| Compound | Symmetry | Theory | Absolute value of the spin moment μ_S at the Cu site (SOC included) [Bohr magnetons] | Absolute value of the spin moment μ_S at the Ni site (SOC included) [Bohr magnetons] | Absolute value of the spin moment μ_S at the O site (SOC included) [Bohr magnetons] | Total spin mag. moment incl. SO coupling [μB per formula unit] |
|---|---|---|---|---|---|---|
| CuNiTeO₆ | P4₂nm, #102 | r2SCAN+U | 0.99 | 1.03 | 0.17 | 1.00 |